Computed values

| formula | symmetry | system | functional | remark | result |
|---|---|---|---|---|---|
| one Ru atom on free-standing monolayer 1H-MoS2 with one S vacancy in the upper face, at 4% biaxial tension | - | where it lands from above, in a periodic sheet of 80 atoms | r2SCAN+rVV10 | - | highest filled level relative to the vacuum (on the atom's side) -5.53 eV; lowest empty level relative to the vacuum (on the atom's side) -4.88 eV |
| AlN | P63mc | ordered alloy with Ga substituting for 1 of 4 Al atoms, wurtzite structure, neutral Al3GaN4 cell of symmetry P3m1, Ga fills whole (0001) planes, in tension along [0001], other stresses relaxed | DFT-r2SCAN | - | volume change (at 15% tensile strain) 12.2 %; volume change (at 16.2% tensile strain) 13.5 %; volume change (at 17.5% tensile strain) 15.0 % |
| Yb-substituted wurtzite GaN (8.33% cation-site substitution) | - | stress-free, one quasi-random Ga44Yb4N48 cell, uniform polarization reversal through the layered hexagonal structure | HSE06 on r2SCAN+rVV10 geometries | not checked against measurements | switching barrier 418.5 meV per formula unit |
| bare Ru(0001) | - | (tert-butylimido)tris(dimethylamido)tantalum adsorbed on a full inhibitor layer of (dimethylamino)trimethylsilane (bound by SiMe3(NMe2) → SiC5H14N* + ½ H2; 1.9 per nm²), less one molecule per cell,, 1.57 nm² cell, gas at 10 Pa | transition-state theory on optB88-vdW//r2SCAN+rVV10 | not checked against measurements; with estimated vibrations | log10 of the equilibrium fractional coverage by the intact molecule, ignoring reactions (250 °C) -0.3 |
| a-InGaZnO4 (cooling rate 270 K/ps) | - | O atom (bonded to 1 In, 1 Ga and 2 Zn at 1.90 to 2.23 Å), defect-free, quenched sample 1 | r2SCAN with semicore states | such values missed their lab check; a learned potential made the glass | quadrupole coupling C_Q of ¹⁷O -2.10 MHz |
| bare Cu(111) slab | - | reaction [C2H5O]* + HfCl4 → Cl* + [C2H5O]HfCl3 at a full inhibitor layer of ethanol (bound by EtOH → C2H5O* + ½ H2; 4.7 per nm²), 1.48 nm² cell | optB88-vdW//r2SCAN+rVV10 | not checked against measurements | reaction energy (from the separated reactants to the adsorbed products) -1.74 eV; reaction energy (from the separated reactants to the separated products) -0.89 eV |
| otherwise H-passivated 4H-SiC(0001) surface with bilayer-high steps | - | reaction B(CH3)3(g) → B(CH3)2* + CH3* (dissociative adsorption; B(CH3)2 goes to the C atom and CH3 to the Si atom) at an atom of a step's edge and a top atom bonded to it (bare C and bare Si), 2.62 nm² cell | rev-vdW-DF2//r2SCAN+rVV10 | r2SCAN+rVV10 missed its lab check on barriers | activation barrier (from the adsorbed state) 0.10 eV; transition-state energy (relative to the separated reactants) -0.35 eV; reverse barrier 1.98 eV; overall barrier (largest rise from any state to a later one) 0.10 eV |
| gas-phase dissociative electron attachment e⁻ + Zr(MeCp)Me → ZrMe + MeCp⁻ | - | - | B2GP-PLYP-D3(BJ)//ωB97X-D3(BJ) | not checked against measurements; a ground state's spin is unsure; spin-contaminated | thermochemical threshold energy at 0 K 3.05 eV |